With MACE-MPA-0 (machine-learned potential), we obtain for TiTaMoCo9 [P4mm] a formation energy of -0.2 eV per atom.
Calculations on CaMgGe [F-43m] with r²SCAN yield a formation energy of -0.6 eV per atom.